Simulation summary

Calculations on GaSb (space group F-43m) (in hydrostatic tension) with r2SCAN yield a triaxial modulus 3B (three times the bulk modulus) of 159 GPa.